{"compound": "gaseous SiCl3(iPr-amd)", "system": "name: trichloro(N,N'-diisopropylacetamidinato)silane", "method": "binary-encounter-Bethe (BEB) theory on Hartree-Fock orbitals with an ωB97M-V threshold", "remark": "this method missed its lab check", "peak total electron-impact ionisation cross-section [Å²]": 34.7}
{"compound": "gaseous AsMe2(tBu)", "system": "name: (tert-butyl)dimethylarsine", "method": "binary-encounter-Bethe (BEB) theory on Hartree-Fock orbitals with an ωB97M-V threshold", "remark": "this method missed its lab check", "peak total electron-impact ionisation cross-section [Å²]": 20.5}
{"compound": "gaseous HfCl4", "system": "name: hafnium tetrachloride", "method": "binary-encounter-Bethe (BEB) theory on G0W0 levels//ωB97X-D3(BJ)", "remark": "not checked against measurements", "peak total electron-impact ionisation cross-section [Å²]": 17.0, "electron energy E_max at peak ionization cross section [eV]": 70}
{"compound": "gaseous MoOBr2", "system": "name: dibromooxomolybdenum", "method": "binary-encounter-Bethe (BEB) theory on G0W0 levels//ωB97X-D3(BJ)", "remark": "not checked against measurements", "peak total electron-impact ionisation cross-section [Å²]": 14.5, "electron energy E_max at peak ionization cross section [eV]": 68}
{"compound": "gaseous Al(OAc)2", "system": "name: bis(acetato)aluminium", "method": "binary-encounter-Bethe (BEB) theory on Hartree-Fock orbitals with an ωB97M-V threshold", "remark": "this method missed its lab check", "peak total electron-impact ionisation cross-section [Å²]": 15.7}
{"compound": "gaseous SnMe4", "system": "name: tetramethyltin", "method": "binary-encounter-Bethe (BEB) theory on G0W0 levels//ωB97X-D3(BJ)", "remark": "this method missed its lab check", "peak total electron-impact ionisation cross-section [Å²]": 17.5}
{"compound": "gaseous BOCl", "system": "name: chlorooxoboron", "method": "binary-encounter-Bethe (BEB) theory on Hartree-Fock orbitals with an ωB97M-V threshold", "remark": "this method missed its lab check", "peak total electron-impact ionisation cross-section [Å²]": 5.58}
{"compound": "gaseous MgCl(NEt2)", "system": "name: chloro(diethylamido)magnesium", "method": "binary-encounter-Bethe (BEB) theory on G0W0 levels//ωB97X-D3(BJ)", "remark": "this method missed its lab check", "peak total electron-impact ionisation cross-section [Å²]": 20.6}